First-principles data

| Compound | Space group | System | Functional | Result |
|---|---|---|---|---|
| Sr4Se3S | P2/c | - | r²SCAN+rVV10 | valence-band separation E_v1 − E_v2 0.00 eV |
| AgIn2Te4 | I-4 | - | r²SCAN+rVV10 | total DOS at the Fermi energy calculated with SOC 0.57 per eV per atom |
| C3H5N5 | P21/c | - | r²SCAN+rVV10 | elastic modulus c46 0.3 GPa |
| Ca2CuAl4Ge2 | I4/mmm | - | r2SCAN | elastic modulus c11 121 GPa; elastic modulus c12 50.5 GPa; elastic modulus c13 35.4 GPa; elastic modulus c33 133 GPa; elastic modulus c44 45.2 GPa; elastic modulus c66 46.4 GPa |
| Sr2RhO3 | Immm | - | r2SCAN | elastic modulus c44 67.5 GPa; elastic modulus c55 50.3 GPa; elastic modulus c66 45.7 GPa |
| NaMnVCl6 | P-31c | - | r²SCAN+U | conduction-band effective mass 4.50 m0 |
| YbMnSb2 | P4/nmm | - | r2SCAN | maximum ρλ over the transport axes 635 ×10⁻¹⁶ Ω m² |
| Hf12InAl3 | P4/mmm | - | r2SCAN | ε_2 at 3 eV excluding the intraband (Drude) term 16; ε_2 at 5 eV excluding the intraband (Drude) term 7.0 |
| LN-type zinc metastannate | - | - | r2SCAN | average QTAIM atomic volume of Zn 9.3 Å^3; average QTAIM atomic volume of Sn 9.9 Å^3; average QTAIM atomic volume of O 12.3 Å^3 |
| Y3Mg3PtGe2 | P-62m | - | r2SCAN | plasma energy ħω_p 2.35 eV; v_F,rms 3.91 ×10⁵ m/s; bulk resistivity × electron mean free path 39.6 ×10⁻¹⁶ Ω m²; minimum plasma frequency 1.74 eV; ω_p,max 3.24 eV; ρλ along the most favorable axis 24.9 ×10⁻¹⁶ Ω m² |
| C28H32N2O4S4 | P-1 | - | r²SCAN+rVV10 shifted to the HSE06 gap | refractive index n (λ → ∞) 1.77; clamped-ion dielectric permittivity ε(∞) 3.12; refractive index at 589 nm 1.80; static electronic birefringence 0.140; refractive-index anisotropy at 589 nm 0.159; Abbe number (ν_d) 29 |
| CsMgVCl6 | C2 | - | r²SCAN+U+rVV10 | m(V) 1.75 μB |
| PuSn2Sb | P4/mmm | 119Sn Mössbauer spectroscopy | r²SCAN+rVV10 | Sn IS vs. CaSnO3 or SnO2 2.44 mm/s |
| Ni4Pt5 | I4/mmm | - | r2SCAN | total DOS at the Fermi energy calculated with SOC 0.77 per eV per atom; cohesive energy per atom with spin-orbit coupling (SOC) 4.96 eV atom⁻¹ |
| Y3Mg3Au2Zn | P-62m | - | r2SCAN | average Bader charge of Y 1.62 e; average Bader charge of Mg 1.30 e; average Bader charge of Au -2.87 e; average Bader charge of Zn -3.04 e |
| La2Hf2O5S2 | I4/mmm | - | r2SCAN | La 5d orbital occupancy per atom 1.5; La 5d-band center vs. VBM (occupied states) -3.01 eV; La 4f orbital occupancy per atom 0.2; La 4f-band center vs. VBM (occupied states) -1.75 eV; Hf 5d orbital occupancy per atom 1.7; Hf 5d-band center vs. VBM (occupied states) -4.02 eV |
| Ba2Nd2Cu2Ti2O11 | P4/mmm | - | r2SCAN | elastic modulus c11 307 GPa; elastic modulus c12 119 GPa; elastic modulus c13 83.4 GPa; elastic modulus c33 189 GPa; elastic modulus c44 71.3 GPa; elastic modulus c66 113 GPa |
| Bi3Te2Se2 | C2/m | - | r²SCAN+rVV10 | average interband dielectric loss factor ε″ over the 800–2500 nm band 8.9 |
| Nb4AuSnC2 | P-6m2 | - | r2SCAN | closest Nb–C contact distance 2.18 Å; closest Nb–Au contact distance 2.90 Å; closest Nb–Sn contact distance 2.99 Å |
| NbGa2Al | I-4m2 | - | r2SCAN | maximum ρλ over the transport axes 66.0 ×10⁻¹⁶ Ω m² |
| lithium borohydride | Ama2 | - | r2SCAN | r2SCAN E_g w/o SOC 5.94 eV |
| ZrGeF6 | Cmme | - | r²SCAN+rVV10 | abs(C_Q) for Ge 26.1 MHz; position of the highest-frequency peak in the germanium NQR spectrum 4.34 MHz |
| C11H8Fe2O8S3 | P-1 | - | r²SCAN+rVV10 | energy above the convex hull 298 meV atom⁻¹; cohesive energy E_c 5.00 eV atom⁻¹; theoretical density 1.97 g/cm³ |
| K2Mg3SiP4 | C222 | - | r2SCAN | energy above the convex hull 29 meV atom⁻¹; cohesive energy E_c 3.19 eV atom⁻¹; theoretical density 2.07 g/cm³ |